At the PBEsol level, the (11-20) surface plane of MgZrSb2 (magnesium zirconium antimonide) (space group R-3m) (film 8.1 angstroms in thickness) shows a surface energy of 0.85 J/m².